r2SCAN run on CGe3 (space group R3m), -1.5% uniaxial strain along [11-20] (remark: doubtful) finished: ρ(300 K) = 58.6 μΩ cm
r2SCAN run on CdAg (space group I41/amd), on the lattice of AuAg finished: ρ(300 K) = 3.2 μΩ cm [observed: unstrained CdAg (Pm-3m): resistivity = 6.6 μΩ cm (298 K)]
PBEsol run on CdHfSc4 (space group P4/mmm) finished: ρ(300 K) = 75.5 μΩ cm
r2SCAN run on CoB (space group I41/amd) finished: ρ(300 K) = 47.3 μΩ cm [observed: CoB (Pnma): resistivity = 76 μΩ cm (298 K)]
PBEsol run on CuPtSb (space group F-43m) (remark: doubtful: differences from other cells or methods may come from unequal k-meshes, smearings or other settings) finished: ρ(300 K) = 37.1 μΩ cm
r2SCAN run on AlGaZn (space group F-43m) finished: ρ(300 K) = 10.1 μΩ cm
PBEsol run on Hf2TaC3 (space group I4/mmm) finished: ρ(300 K) = 14.7 μΩ cm
r2SCAN run on TiVB4 (space group Immm) finished: ρ(300 K) = 7.5 μΩ cm
r2SCAN run on AgCu2W (space group P4/mmm), on the lattice of WPd2Ag finished: ρ(300 K) = 18.4 μΩ cm
PBEsol run on CoRuSi2Zr (space group I-4m2) finished: ρ(300 K) = 17.2 μΩ cm
r2SCAN run on WNbGeSi3 (space group Cm) finished: ρ(300 K) = 15.6 μΩ cm
r2SCAN run on AgAlC2V4 (space group P-6m2) finished: ρ(300 K) = 33.2 μΩ cm
PBEsol run on δ-AuSn (space group P6_3/mmc), +1% uniaxial strain along [11-20] (remark: doubtful: the k-mesh, or the interpolation on it, may be too coarse) finished: ρ(300 K) = 10.9 μΩ cm [observed: unstrained AuSn (P63/mmc): resistivity = 11.1 μΩ cm (298 K)]
r2SCAN run on Ca2IrSi (space group Amm2) finished: ρ(300 K) = 26.4 μΩ cm
PBEsol run on CuP2Zr6 (space group P-62m) finished: ρ(300 K) = 67.8 μΩ cm
PBEsol run on CaF2-type CoSi2, -1% uniaxial strain along [111] finished: ρ(300 K) = 9.0 μΩ cm [observed: unstrained CoSi2 (fluorite, Fm-3m): resistivity = 15 μΩ cm (298 K, approximate)]
PBEsol run on Ca2Pt2Sn (space group Immm) finished: ρ(300 K) = 22.2 μΩ cm
PBEsol run on ordered Ta0.5Nb0.5N (space group P-6) finished: ρ(300 K) = 16.3 μΩ cm
PBEsol run on Ru2Ni (space group I4/mmm) finished: ρ(300 K) = 11.2 μΩ cm
PBEsol run on AgCaPd (space group Imma), on the lattice of CaPdCu finished: ρ(300 K) = 6.7 μΩ cm
PBEsol run on TiZn3 (space group P4/mmm) finished: ρ(300 K) = 12.0 μΩ cm
r2SCAN run on InPt6Ti (space group P4/mmm) finished: ρ(300 K) = 26.9 μΩ cm
PBEsol run on AlCuNiSr (space group R3m) finished: ρ(300 K) = 11.9 μΩ cm
PBEsol run on C3HfN3V5 (space group P3m1) finished: ρ(300 K) = 78.6 μΩ cm
PBEsol run on Y2TiRh3 (space group P4/mmm) finished: ρ(300 K) = 30.9 μΩ cm
PBEsol run on La3NSn (space group Imm2) finished: ρ(300 K) = 113.5 μΩ cm
PBEsol run on Mo3Nb2Ta (space group Cmm2) finished: ρ(300 K) = 8.5 μΩ cm
PBEsol run on Ru3W (space group P4/mmm) finished: ρ(300 K) = 16.4 μΩ cm
PBEsol run on Ta2WMoC4 (space group Pmm2) finished: ρ(300 K) = 57.0 μΩ cm
r2SCAN run on Al2SiZr (space group I-4m2) finished: ρ(300 K) = 33.9 μΩ cm
r2SCAN run on PSi2Ti3Zr3 (space group P-62m) (remark: doubtful) finished: ρ(300 K) = 37.0 μΩ cm
PBEsol run on AuC2SnTi4 (space group P-6m2) finished: ρ(300 K) = 44.3 μΩ cm